Calculated properties

Ge₃SSeTe (#8) was studied in PET-OMat-S (machine-learned potential), where its K$_0$ equals 32 GPa. Within optB88-vdW, AsPdRu (F$\bar{4}$3m) is found to have a lowest ω$_{opt}$(Γ) (< 0 if imaginary) of 194.8 cm^-1.